Formula & Symmetry & Theory & Opposite-spin valence band edge below the VBM [eV] & Opposite-spin conduction band edge above the CBM [eV] \\
\hline
Na4ScNp3S8 & R-3m, rhombohedral & r²SCAN & 2.23 & 0.39 \\
Tl3GdI6 & C2, monoclinic & r²SCAN+rVV10 & 0.05 & 0.78 \\
C18H6Mn3O12 & P21/c, monoclinic & r²SCAN+rVV10 & 0.68 & 0.10 \\
LiZnF4 & P21/c, monoclinic & r²SCAN & 0.13 & 7.02 \\